DFT results

* trigonal hafnium titanium sulfide Hf2TiS6 (space group P-3m1, no. 164), +0.8% biaxial strain in the (0001) plane: PBE+D3(BJ) cell length a 3.558 Å, lattice parameter c 16.97 Å, density ρ 5.330 g cm⁻³, average nearest-neighbor distance 2.503 Å, shortest Ti–neighbor distance in the first coordination shell 2.455 Å, longest center-to-vertex distance in the Ti coordination polyhedron 2.455 Å
* cubic sodium copper bromide Na3CuBr4 (space group P-43m, no. 215): GGA-PBE cell length a 6.378 Å, density ρ 2.893 g cm⁻³, average nearest-neighbor distance 2.638 Å
* Re2TaS5Se, two-dimensional structure, +1.2% uniaxial strain in its plane, at right angles to a shortest lattice vector: GGA-PBE cell length a 3.206 Å, b 17.20 Å, average nearest-neighbor distance 2.418 Å, out-of-plane distance between the outermost atoms 3.254 Å, shortest Se–neighbor distance in the first coordination shell 2.538 Å, longest center-to-vertex distance in the Se coordination polyhedron 2.566 Å
* trigonal TiSiC2 (space group P3m1, no. 156), +1% biaxial strain in the (0001) plane: GGA-PBEsol cell length a 3.214 Å, lattice parameter c 15.75 Å, density ρ 3.535 g cm⁻³, average nearest-neighbor distance 1.939 Å, shortest C–neighbor distance in the first coordination shell 1.857 Å, longest center-to-vertex distance in the C coordination polyhedron 2.070 Å
* trigonal zirconium indium sulfide Zr2InS3 (space group P-3m1, no. 164), at 0.5 GPa: GGA-PBE cell length a 3.661 Å, lattice parameter c 11.20 Å, density ρ 5.029 g cm⁻³, average nearest-neighbor distance 2.710 Å
* cubic copper indium gallium sulfide CuIn4GaS8 (space group F-43m, no. 216), +1% biaxial strain in the (111) plane: GGA-PBE cell length a 10.74 Å, density ρ 4.546 g cm⁻³, average nearest-neighbor distance 2.442 Å, shortest Cu–neighbor distance in the first coordination shell 2.346 Å, longest center-to-vertex distance in the Cu coordination polyhedron 2.363 Å, strain perpendicular to the (111) plane -0.707 %
* wurtzite ZnS, started as wurtzite: GGA-PBE cell length a 3.843 Å, lattice parameter c 6.302 Å, density ρ 4.016 g cm⁻³, average nearest-neighbor distance 2.355 Å, smallest separation between any zinc atom and another atom 2.355 Å [lab value: a = 3.823, c = 6.261 Å (hexagonal, 299 K), density = 4.09 g/cm³ (wurtzite 2H, X-ray density)]
* rhombohedral AlIn4P2Sb3 (space group R3m, no. 160), +0.75% biaxial strain in the (0001) plane: GGA-PBEsol cell length a 4.401 Å, lattice parameter c 53.66 Å, density ρ 5.057 g cm⁻³, average nearest-neighbor distance 2.653 Å, shortest In–neighbor distance in the first coordination shell 2.536 Å, longest center-to-vertex distance in the In coordination polyhedron 2.801 Å